Calculated properties

HSEsol gives Rb₂ZnSb₂Te₅ (Pnma) an atomic volume of 35.4 Å³ per atom.
r²SCAN predicts that CaAlSbO₄ (P2₁/c) has an atomic volume of 14.4 Å³ per atom.